Q: What does HSE give for PtMg2O4 (P1, No. 1)?
A: The calculated minimum direct band gap is 2.75 eV and the calculated band gap including spin-orbit coupling is 2.72 eV.

Task: estimate the r²SCAN result for Au2Zr4C3 (R-3m, No. 166).
Answer: atomic volume 15.6 Å3/atom

Task: estimate the r²SCAN result for antiferroelectric orthorhombic sodium niobium oxide (Pbcm, No. 57).
Answer: bulk modulus 119 GPa
In experiments on it, the bulk modulus is 157.5 GPa (298 K).

Q: What does r²SCAN give for MgCoGa (P4/nmm)?
A: The density is 5.69 g/cm3, the ΔE vs. competing phases is 173 meV atom⁻¹, the crystal binding energy relative to isolated atoms is 3.12 eV per atom and the DOS at EF is 0.40 per eV per atom.

Task: estimate the r²SCAN result for Zn5BeP4 (Pmmn, No. 59).
Answer: formation energy from the elements -0.27 eV per atom

Q: What does r²SCAN give for Ti24N31 (C2/m, No. 12)?
A: The atomic volume is 10.6 Å3/atom.

Q: What does G0W0@r²SCAN (with r²SCAN's spin-orbit coupling added) give for SnCd6Hg3Li2Te4Se8 (P-4, No. 81)?
A: The calculated Eg^dir (G0W0+SOC) is 1.26 eV and the calculated G0W0+SOC direct–fundamental gap difference is 0.00 eV.

Q: What does HSE06, as a correction to r²SCAN+rVV10 give for an InCd3LiS5(001) slab (Pm, No. 6) (against: CdS)?
A: The HSE06 ionization potential is 7.16 eV and the depth of the HSE06 conduction band minimum below the vacuum level is 5.06 eV.

Task: estimate the r²SCAN result for orthorhombic trizirconium tetranitride.
Answer: density 6.62 g/cm3 and crystal binding energy relative to isolated atoms 6.91 eV per atom
In the lab, Zr3N4 (phase not stated) shows a density of 5.9 g/cm³.

Q: What does r²SCAN+rVV10 give for the (103) surface of CdGa2SnAs4 (I-42m)?
A: The semilocal electron affinity χ = E_vac − EC is 4.38 eV and the ionization potential (semilocal DFT) is 4.80 eV.

Q: What does r²SCAN give for Li3Ni2Ga3 (R-3m)?
A: The bulk modulus is 79 GPa.

Task: estimate the r²SCAN result for GaSb3O6 (P-1, No. 2).
Answer: shear modulus G 21 GPa and Young's modulus (Y) 51 GPa